Calculated properties

P adsorbed on Si-terminated NbSi2(10-12), P coverage 1.0 atoms/nm², lowest-energy site
functional: rev-vdW-DF2
vibrational frequency of P in the fixed host (lowest of three modes): 199 cm⁻¹
vibrational frequency of P in the fixed host (middle of three modes): 247 cm⁻¹
vibrational frequency of P in the fixed host (highest of three modes): 319 cm⁻¹

HfSiO4 (I41/amd), B on Si's site next to Y on Hf's site, in its lowest form at each charge
functional: DD-r2SCAN
remark: not checked against measurements
relaxation volume (charge 0): 5.3 Å³
slope of the formation energy with tensile biaxial strain in the (001) plane (charge 0): -84 meV/%
slope of the formation energy with tensile strain under uniaxial stress along [100] (charge 0, minimum over orientations): -69 meV/%
slope of the formation energy with tensile strain under uniaxial stress along [100] (charge 0, maximum over orientations): -10 meV/%

O vacancy near the amorphous Y2O3/amorphous SiO2 interface, 2.7 Å from interface 1 in a-Y2O3, coordinated by 4 Y
functional: HSE06
remark: one site in one model; the glass itself may hold the carrier; not converged with the cell's size; this method missed its lab check
transition level above valence band of amorphous Y2O3 (-1/-2): 5.02 eV
transition level below conduction band of amorphous Y2O3 (-1/-2): 0.13 eV
transition level above valence band of amorphous SiO2 (-1/-2): 6.54 eV
transition level below conduction band of amorphous SiO2 (-1/-2): 0.93 eV

solid Ni(C14H14) (C14H14 has SMILES C(=CCc1cc[cH-]c1)Cc1cc[cH-]c1), molecular crystal, space group P21/c, 8 formula units per primitive cell
functional: rev-vdW-DF2
remark: this method missed its lab check on differences between like compounds; this functional's sublimation energies depend on the pseudopotentials
static sublimation energy (no vibrations): 102.2 kJ/mol
sublimation enthalpy at 298 K (estimated as the static energy minus 2RT): 97.3 kJ/mol
energy to separate the crystal into unrelaxed molecules: 103.2 kJ/mol
energy change of a free molecule on relaxing from its shape in the crystal: -1.0 kJ/mol